Simulation summary

Cs2KLuSb2 in #72 by r2SCAN+rVV10 shifted to the HSE06 gap => refractive index n_a at 589 nm 2.81, refractive index n along [010] at λ = 589 nm 3.04, c-axis refractive index at 589 nm 3.18
KTcF5 in #15 by r2SCAN => a-axis hole mass m_h,a 20 m₀, hole mass along the b-axis 30 m₀
Pb2ScUS6 in #14 by r2SCAN => average Bader volume of Pb 24.0 Å^3, average Bader volume of Sc 10.2 Å^3, average Bader volume of U 18.2 Å^3, average Bader volume of S 27.8 Å^3
KYI4 in #12 by r2SCAN+rVV10 => volume 43.6 Å^3/atom
CsK2OsO4 in #119 by r2SCAN shifted to the HSE06 gap => long-wavelength index of refraction 1.91, high-frequency relative permittivity 3.66, refractive index at 589 nm 1.99, birefringence Δn at long wavelengths 0.312, optical birefringence at 589 nm 0.373, direct absorption edge (α = 1 μm⁻¹) 2.72 eV
AuScSnS3 in Cmcm by r2SCAN => per-atom electron population of the occupied S(3p) states 4.7, occupied S 3p band center relative to the valence band maximum -3.29 eV
gurimite (barium orthovanadate) by r2SCAN => effective mass of holes in the a–b plane 5.7 m₀, c-axis hole mass m_h,c 2.2 m₀
Y2AsP in P4/mmm by r2SCAN => N_4d(E_F) of Y in states/(eV·Y atom) 0.074, N_4s(E_F) of As in states/(eV·As atom) 0.00, N_4p(E_F) of As in states/(eV·As atom) 0.070, N_3p(E_F) of P in states/(eV·P atom) 0.064